Calculated properties

r²SCAN+U run on monoclinic Li3Ni2OsO6 [C2/m, monoclinic] finished: principal component of the electric field gradient at the nickel site = 0.74 ×10²¹ V/m², asymmetry parameter of the electric field gradient at Ni = 0.50, Ni NQCC (absolute value) = 2.89 MHz, maximum nickel nuclear quadrupole resonance (NQR) frequency = 1.50 MHz
DFT (r2SCAN) run on orthorhombic Sr3RuN3 [Cmcm, orthorhombic] finished: principal component of the electric field gradient at the ruthenium site = -6.30 ×10²¹ V/m², asymmetry parameter of the electric field gradient at Ru = 0.14, Ru NQCC (absolute value) = 70.1 MHz, maximum ruthenium nuclear quadrupole resonance (NQR) frequency = 20.9 MHz
DFT (r2SCAN) run on tetragonal FeNi2Rh9 [P4/mmm, tetragonal] finished: principal component of the electric field gradient at the iron site = -0.78 ×10²¹ V/m², asymmetry parameter of the electric field gradient at Fe = 0.00, principal component of the electric field gradient at the nickel site = -0.06 ×10²¹ V/m², asymmetry parameter of the electric field gradient at Ni = 0.00, Ni NQCC (absolute value) = 0.224 MHz, maximum nickel nuclear quadrupole resonance (NQR) frequency = 0.112 MHz
r²SCAN+rVV10 run on Cu3NbTe2Se2 [Cmm2] finished: principal component of the electric field gradient at the selenium site = -8.73 ×10²¹ V/m², asymmetry parameter of the electric field gradient at Se = 0.01
DFT (r2SCAN) run on Hf6MoIr5 [Cmmm] finished: principal component of the electric field gradient at the molybdenum site = 1.21 ×10²¹ V/m², asymmetry parameter of the electric field gradient at Mo = 0.28, Mo NQCC (absolute value) = 0.641 MHz, maximum molybdenum nuclear quadrupole resonance (NQR) frequency = 0.189 MHz
DFT (r2SCAN) run on tetragonal La2ZrIrP2O2 [P-4m2, tetragonal] finished: principal component of the electric field gradient at the lanthanum site = 4.18 ×10²¹ V/m², asymmetry parameter of the electric field gradient at La = 0.65, La NQCC (absolute value) = 20.8 MHz, maximum lanthanum nuclear quadrupole resonance (NQR) frequency = 4.27 MHz, principal component of the electric field gradient at the zirconium site = 10.0 ×10²¹ V/m², asymmetry parameter of the electric field gradient at Zr = 0.00
r²SCAN+rVV10 run on FrLuCuS3 [Cmcm] finished: principal component of the electric field gradient at the copper site = -4.76 ×10²¹ V/m², asymmetry parameter of the electric field gradient at Cu = 0.64, Cu NQCC (absolute value) = 25.3 MHz, maximum copper nuclear quadrupole resonance (NQR) frequency = 13.5 MHz
DFT (r2SCAN) run on tetragonal ZrTaRu2 [P4/mmm, tetragonal] finished: principal component of the electric field gradient at the zirconium site = 2.04 ×10²¹ V/m², asymmetry parameter of the electric field gradient at Zr = 0.00, Zr NQCC (absolute value) = 8.67 MHz, maximum zirconium nuclear quadrupole resonance (NQR) frequency = 2.60 MHz, principal component of the electric field gradient at the tantalum site = -1.69 ×10²¹ V/m², asymmetry parameter of the electric field gradient at Ta = 0.00
DFT (r2SCAN) run on tetragonal V2FeNi [P4/mmm, tetragonal] finished: principal component of the electric field gradient at the nickel site = -0.51 ×10²¹ V/m², asymmetry parameter of the electric field gradient at Ni = 0.00, Ni NQCC (absolute value) = 2.00 MHz, maximum nickel nuclear quadrupole resonance (NQR) frequency = 1.00 MHz
DFT (r2SCAN) run on ZrAuGaSn [Pmmm] finished: principal component of the electric field gradient at the zirconium site = -2.41 ×10²¹ V/m², asymmetry parameter of the electric field gradient at Zr = 0.23, Zr NQCC (absolute value) = 10.3 MHz, maximum zirconium nuclear quadrupole resonance (NQR) frequency = 3.04 MHz, principal component of the electric field gradient at the gallium site = 10.0 ×10²¹ V/m², asymmetry parameter of the electric field gradient at Ga = 0.28
r²SCAN+rVV10 run on monoclinic PbMgSn2Br8 [P2/m, monoclinic] finished: principal component of the electric field gradient at the lead site = -8.06 ×10²¹ V/m², asymmetry parameter of the electric field gradient at Pb = 0.83, principal component of the electric field gradient at the magnesium site = 0.31 ×10²¹ V/m², asymmetry parameter of the electric field gradient at Mg = 0.44, Mg NQCC (absolute value) = 1.48 MHz, maximum magnesium nuclear quadrupole resonance (NQR) frequency = 0.430 MHz
DFT (r2SCAN) run on orthorhombic TmRuSi [Pnma, orthorhombic] finished: principal component of the electric field gradient at the ruthenium site = 5.90 ×10²¹ V/m², asymmetry parameter of the electric field gradient at Ru = 0.28, Ru NQCC (absolute value) = 65.6 MHz, maximum ruthenium nuclear quadrupole resonance (NQR) frequency = 19.4 MHz, principal component of the electric field gradient at the silicon site = 2.25 ×10²¹ V/m², asymmetry parameter of the electric field gradient at Si = 0.26
r²SCAN+U run on monoclinic MnOsSb2O6 [P21/c, monoclinic] finished: principal component of the electric field gradient at the manganese site = 4.62 ×10²¹ V/m², asymmetry parameter of the electric field gradient at Mn = 0.92, Mn NQCC (absolute value) = 36.8 MHz, maximum manganese nuclear quadrupole resonance (NQR) frequency = 9.87 MHz, principal component of the electric field gradient at the antimony site = -26.5 ×10²¹ V/m², asymmetry parameter of the electric field gradient at Sb = 0.50
DFT (r2SCAN) run on Ca6Ag2P [P21/c] finished: principal component of the electric field gradient at the silver site = 5.71 ×10²¹ V/m², asymmetry parameter of the electric field gradient at Ag = 0.43, principal component of the electric field gradient at the phosphorus site = 0.40 ×10²¹ V/m², asymmetry parameter of the electric field gradient at P = 0.99
r²SCAN+rVV10 run on triclinic GaSe2 [P-1, triclinic] finished: principal component of the electric field gradient at the gallium site = -5.53 ×10²¹ V/m², asymmetry parameter of the electric field gradient at Ga = 0.51, Ga NQCC (absolute value) = 22.9 MHz, maximum gallium nuclear quadrupole resonance (NQR) frequency = 11.9 MHz
r²SCAN+U run on RaMn2F6 [P-31m] finished: principal component of the electric field gradient at the radium site = -9.07 ×10²¹ V/m², asymmetry parameter of the electric field gradient at Ra = 0.00, principal component of the electric field gradient at the manganese site = 0.56 ×10²¹ V/m², asymmetry parameter of the electric field gradient at Mn = 0.00, Mn NQCC (absolute value) = 4.44 MHz, maximum manganese nuclear quadrupole resonance (NQR) frequency = 1.33 MHz